ZrNi2In5 (C2/m), Co substituting for Ni, 1 in 8 by OFR2 (remark: doubtful: it includes the strain energy of another functional's geometry) -> substitution energy 0.6 eV
In2Al2As3Sb (P3m1), Bi substituting for Sb, 1 in 4 by PBEsol -> substitution energy 0.5 eV
monoclinic arsenic selenide, point defect Co$_\text{As}$ (site 1 of 2), 1 out of 16 by r2SCAN+D3(BJ) -> substitution energy 1.2 eV
W$_3$GeSi$_5$ (Fmm2), point defect As$_\text{Si}$ (next to 1 Ge, 4 Si and 5 W), 1 out of 15 by MACE-MPA-0 (machine-learned potential) -> substitution energy 1.3 eV
In5AlP4Sb2 (P3m1), S substituting for Sb (site 1 of 2), 1 in 6 by r2SCAN+D3(BJ)-ATM (remark: doubtful: it includes the strain energy of another functional's geometry) -> substitution energy -0.8 eV
CdAs2 (I4122), Re substituting for Cd, 1 in 8 by LDA (remark: doubtful: it includes the strain energy of another functional's geometry) -> substitution energy 3.4 eV
La$_2$PdCu$_3$Sn$_4$ (C222), point defect Bi$_\text{Sn}$ (site 2 of 3), 1 out of 12 by r2SCAN+SOC (remark: doubtful: it includes the strain energy of another functional's geometry) -> substitution energy 0.5 eV
La5Si3O (P63/mcm), F substituting for O, 1 in 4 by r2SCAN+rVV10 -> substitution energy 0.2 eV
HfTi$_4$NbN$_6$ (P3m1), point defect Mn$_\text{Ti}$ (site 1 of 4), 1 out of 16 by MACE-MPA-0 (machine-learned potential) -> substitution energy 3.4 eV
Sc$_3$GaAl$_2$N$_6$ (P3m1), point defect O$_\text{N}$ (site 6 of 6), 1 out of 18 by r2SCAN+rVV10 (remark: doubtful: it includes the strain energy of another functional's geometry) -> substitution energy -0.9 eV
NaCl-type scandium monosulfide, point defect O$_\text{S}$, 1 out of 16 by HSE06 -> substitution energy -0.7 eV
AgCu4Sn (F-43m), Al substituting for Sn, 1 in 4 by LDA (remark: doubtful: it includes the strain energy of another functional's geometry) -> substitution energy -0.3 eV
In$_6$P$_3$AsSb$_2$ (Pm), point defect N$_\text{P}$ (site 2 of 3), 1 out of 6 by r²SCAN -> substitution energy 1.9 eV
Sr$_5$Pd$_2$In (Fmmm), point defect Ca$_\text{Sr}$ (3-fold site), 1 out of 20 by r²SCAN -> substitution energy 0.0 eV
PdAgSn$_4$ (P4/mmm), point defect In$_\text{Sn}$, 1 out of 16 by HSE06 (remark: doubtful) -> substitution energy -0.3 eV
MgHg$_2$Zn$_3$Te$_6$ (P3m1), point defect In$_\text{Hg}$ (site 2 of 2), 1 out of 8 by PBEsol (remark: doubtful) -> substitution energy 0.3 eV
FeCo$_2$NiB$_4$ (Pm), point defect Al$_\text{Fe}$, 1 out of 4 by HSE06 -> substitution energy 0.4 eV
ordered Cd$_{0.125}$Zn$_{0.875}$S (Pm), point defect Se$_\text{S}$ (site 6 of 8), 1 out of 16 by PBEsol -> substitution energy 0.4 eV
PbFAt, point defect Sb$_\text{Pb}$ in a sheet, 1 out of 8 by PBEsol -> substitution energy 2.1 eV
CeNi$_2$Al$_3$ (P6/mmm), point defect K$_\text{Ce}$, 1 out of 6 by r²SCAN -> substitution energy 3.8 eV
Cu$_2$InGaSe$_4$ (I-42m), point defect Cd$_\text{Ga}$, 1 out of 4 by PBEsol -> substitution energy 0.5 eV
HfAsP (P4/nmm), vanadium atom occupying a hafnium lattice site, 1 out of 8 by SevenNet-l3i5 (machine-learned potential) -> substitution energy 1.4 eV
ordered AlP$_{0.25}$As$_{0.75}$ (Pmn2$_1$), point defect Be$_\text{Al}$ (site 3 of 4), 1 out of 16 by r²SCAN -> substitution energy 1.8 eV
cubic cadmium selenide (F-43m), point defect Hg$_\text{Cd}$, 1 out of 16 by r²SCAN -> substitution energy 1.0 eV
CsLiHgSe$_2$ (Cmme), point defect Ga$_\text{Hg}$, 1 out of 6 by LDA (remark: doubtful: it includes the strain energy of another functional's geometry) -> substitution energy 0.6 eV
α-cadmium diphosphide, point defect Tl$_\text{Cd}$, 1 out of 8 by BLYP (remark: doubtful: it includes the strain energy of another functional's geometry) -> substitution energy 1.3 eV
Ca$_2$Pt$_2$Ga (P-1), point defect Al$_\text{Ga}$, 1 out of 6 by PET-OMAD-S (machine-learned potential) -> substitution energy -0.2 eV
MoReSn2S8 (P1), In substituting for Sn (site 1 of 2), 1 in 6 by r2SCAN+rVV10 -> substitution energy 0.0 eV
Ti3FeAl3Si2 (P31m), As substituting for Si, 1 in 6 by r²SCAN -> substitution energy -0.1 eV
MgLaRhGe$_2$ (I-4m2), point defect Ba$_\text{La}$, 1 out of 5 by AM05+SOC (remark: doubtful: it includes the strain energy of another functional's geometry) -> substitution energy 1.6 eV
Ga2Al3N4P (I-4m2), Si substituting for N (next to 4 Al), 1 in 20 by HSE06 -> substitution energy 6.8 eV
Si$_5$C (P2/m), point defect As$_\text{C}$, 1 out of 4 by PBEsol -> substitution energy -1.2 eV